| Crystal | Case | Theory | Remark | Initial-state O 1s core-level shift (CLS) from the mean O binding energy in the defect-free film [eV] | Initial-state ΔBE(O 1s) vs. the same atom without the defect [eV] |
|---|---|---|---|---|---|
| amorphous indium zinc oxide with an atomic In:Zn ratio of 5:1 | O atom (bonded to 3 In and 1 Zn; 2.81 Å from the defect) (the lower in shift of 2 such) at an O vacancy with one H 4.1 Å away (charge +1; as H on metal; the missing O was bonded to 4 In; the metals nearest to the vacant site are In at 2.2 Å, In at 2.3 Å, In at 2.5 Å, In at 2.7 Å and Zn at 2.9 Å) | r²SCAN | not checked against measurements; a learned potential made the glass; without the cell's charged background, about 0.2 eV higher per unit of positive charge; with the core hole its sign may differ | 0.13 | 0.16 |
| amorphous In-Ga-Zn oxide (In:Ga:Zn = 5:1:6) | O atom (bonded to 1 In and 2 Zn; to 2 In and 2 Zn without the defect; 3.91 Å from the defect) at interstitial H (charge -1; as H on metal; nearest metals Zn at 1.7 Å, In at 1.9 Å, Zn at 2.2 Å, Zn at 3.3 Å and In at 3.5 Å) | r²SCAN | not checked against measurements; a learned potential made the glass; usually not the lowest form at this charge; without the cell's charged background, about 0.2 eV higher per unit of positive charge; with the core hole its sign may differ | 0.10 | -0.37 |
| amorphous In-Ga-Zn-O (In:Ga:Zn = 5:1:3) | O atom (bonded to 1 In, 1 Ga and 1 Zn; 2.64 Å from the defect) at an O vacancy holding one H (charge -1; as H on metal; the missing O was bonded to 4 In; nearest metals In at 1.7 Å, In at 1.8 Å, In at 2.2 Å, In at 2.4 Å and Zn at 3.2 Å) | r²SCAN | not checked against measurements; a learned potential made the glass; it may ionize in a larger cell; metals trap two of the electrons, and in HSE06 such forms are almost never as stable as charge +1; without the cell's charged background, about 0.2 eV higher per unit of positive charge; with the core hole its sign may differ | -0.31 | -0.18 |
| amorphous In-Ga-Zn oxide (In:Ga:Zn = 2:1:3) | O atom (bonded to 1 In and 2 Zn; 3.14 Å from the defect) at an O vacancy (charge +2; the missing O was bonded to 1 Ga and 3 Zn; nearest metals Zn at 2.2 Å, Ga at 2.2 Å, Zn at 2.2 Å, Zn at 2.6 Å and Ga at 3.2 Å) | r²SCAN | not checked against measurements; a learned potential made the glass; includes a lasting rearrangement of the glass; without the cell's charged background, about 0.2 eV higher per unit of positive charge; with the core hole its sign may differ | -0.19 | 0.14 |
| amorphous gallium zinc oxide with an atomic Ga:Zn ratio of 2:1 | O atom (bonded to 2 Ga and 1 Zn; 3.22 Å from the defect) at interstitial H (charge -1; as a hydroxyl; nearest metals Ga at 2.4 Å, Zn at 2.5 Å, Zn at 3.1 Å, Ga at 3.1 Å and Zn at 3.2 Å) | r²SCAN | not checked against measurements; a learned potential made the glass; it may ionize in a larger cell; metals trap two of the electrons; without the cell's charged background, about 0.2 eV higher per unit of positive charge; with the core hole its sign may differ | -0.25 | -0.36 |
| amorphous In-Ga-Zn oxide (In:Ga:Zn = 3:1:2) | O atom (bonded to 2 In and 2 Zn; 2.80 Å from the defect) at interstitial H (charge +1; as a hydroxyl; nearest metals Zn at 2.5 Å, In at 2.5 Å, In at 2.8 Å, In at 2.9 Å and Ga at 2.9 Å) | r²SCAN | not checked against measurements; a learned potential made the glass; without the cell's charged background, about 0.2 eV higher per unit of positive charge; with the core hole its sign may differ | 0.05 | 0.10 |
| amorphous gallium zinc oxide with an atomic Ga:Zn ratio of 5:1 | O atom (bonded to 2 Ga and 1 Zn; 3.08 Å from the defect) at an O vacancy (charge +2; the missing O was bonded to 3 Ga and 1 Zn; nearest metals Ga at 1.9 Å, Ga at 2.3 Å, Zn at 2.5 Å, Ga at 2.8 Å and Ga at 3.0 Å) | r²SCAN | not checked against measurements; a learned potential made the glass; includes a lasting rearrangement of the glass; without the cell's charged background, about 0.2 eV higher per unit of positive charge; with the core hole its sign may differ | -0.56 | -0.37 |
| amorphous In-Ga oxide (In:Ga = 3:1) | O atom (bonded to 3 In and 1 Ga; 3.14 Å from the defect) at an O vacancy (charge +2; the missing O was bonded to 2 In and 2 Ga; nearest metals Ga at 2.0 Å, Ga at 2.1 Å, In at 2.6 Å, In at 2.7 Å and In at 3.6 Å) | r²SCAN | not checked against measurements; a learned potential made the glass; without the cell's charged background, about 0.2 eV higher per unit of positive charge; with the core hole its sign may differ | -0.10 | -0.03 |
| amorphous indium zinc oxide with an atomic In:Zn ratio of 1:3 | O atom (bonded to 4 Zn; 3.35 Å from the defect) at interstitial H (charge +1; as a hydroxyl; nearest metals Zn at 2.4 Å, Zn at 2.5 Å, In at 2.6 Å, In at 2.9 Å and Zn at 2.9 Å) | r²SCAN | not checked against measurements; a learned potential made the glass; includes a lasting rearrangement of the glass; without the cell's charged background, about 0.2 eV higher per unit of positive charge; with the core hole its sign may differ | -0.17 | -0.04 |
| amorphous In-Ga-Zn-O (In:Ga:Zn = 3:1:1) | O atom (bonded to 1 In, 1 Ga and 1 Zn; 1.65 Å from the defect) at interstitial H (charge +1; as a hydroxyl; nearest metals Zn at 2.2 Å, In at 2.4 Å, In at 2.6 Å, Ga at 2.6 Å and In at 2.9 Å) | r²SCAN | not checked against measurements; a learned potential made the glass; without the cell's charged background, about 0.2 eV higher per unit of positive charge; with the core hole its sign may differ | 0.36 | 0.45 |
| glassy Ga2O3 | O atom (bonded to 3 Ga; 3.65 Å from the defect) at an O vacancy holding two H (charge 0; as two H on metals; the missing O was bonded to 3 Ga; nearest metals Ga at 1.6 Å, Ga at 2.0 Å, Ga at 2.1 Å, Ga at 3.0 Å and Ga at 3.6 Å) | r²SCAN | not checked against measurements; a learned potential made the glass; with the core hole its sign may differ | 0.33 | 0.20 |
| amorphous indium zinc oxide with an atomic In:Zn ratio of 2:1 | O atom (bonded to 3 In; 3.24 Å from the defect) at two interstitial H from a split H2 (charge 0; as one H on metal and a hydroxyl; the metals nearest to either H are Zn at 1.6 Å, Zn at 1.7 Å, In at 2.6 Å, Zn at 2.6 Å and In at 2.6 Å) | r²SCAN | not checked against measurements; a learned potential made the glass; with the core hole its sign may differ | -0.05 | 0.19 |
| amorphous In-Ga-Zn-O (In:Ga:Zn = 3:2:1) | O atom (bonded to 1 In, 1 Ga and 1 Zn; 3.85 Å from the defect) at interstitial H (charge -1; as H on metal; nearest metals In at 1.8 Å, In at 2.2 Å, Zn at 2.8 Å, In at 3.2 Å and Ga at 3.4 Å) | r²SCAN | not checked against measurements; a learned potential made the glass; usually not the lowest form at this charge; without the cell's charged background, about 0.2 eV higher per unit of positive charge; with the core hole its sign may differ | -0.19 | -0.19 |
| amorphous In-Zn oxide (In:Zn = 1:5) | O atom (bonded to 1 In and 3 Zn; 2.84 Å from the defect) at interstitial H (charge -1; as a hydroxyl; nearest metals Zn at 2.3 Å, Zn at 2.3 Å, Zn at 2.6 Å, In at 2.6 Å and In at 2.6 Å) | r²SCAN | not checked against measurements; a learned potential made the glass; metals trap two of the electrons, and in HSE06 such forms are almost never as stable as charge +1; without the cell's charged background, about 0.2 eV higher per unit of positive charge; with the core hole its sign may differ | 0.29 | 0.28 |
| amorphous In-Ga-Zn-O (In:Ga:Zn = 1:4:1) | O atom (bonded to 3 Ga; 3.75 Å from the defect) at an O vacancy (charge +2; the missing O was bonded to 3 Ga; nearest metals Ga at 2.4 Å, Ga at 2.7 Å, Ga at 2.9 Å, Ga at 3.3 Å and Ga at 3.5 Å) | r²SCAN | not checked against measurements; a learned potential made the glass; without the cell's charged background, about 0.2 eV higher per unit of positive charge; with the core hole its sign may differ | 0.68 | 0.05 |
| amorphous gallium zinc oxide with an atomic Ga:Zn ratio of 1:1 | O atom (bonded to 2 Ga and 1 Zn; 2.92 Å from the defect) at an O vacancy with one H 2.5 Å away (charge -1; as H on metal; the missing O was bonded to 1 Ga and 2 Zn; the metals nearest to the vacant site are Ga at 1.6 Å, Zn at 1.7 Å, Zn at 2.2 Å, Ga at 2.9 Å and Ga at 3.3 Å) | r²SCAN | not checked against measurements; a learned potential made the glass; metals trap two of the electrons; without the cell's charged background, about 0.2 eV higher per unit of positive charge; with the core hole its sign may differ | 0.15 | 0.04 |